Computed values

crystal, space group, theory, average volume per atom [A^3/atom]
triclinic Ca4Ti3SnSi4O20, "P-1, #2", DFT-r2SCAN, 11.7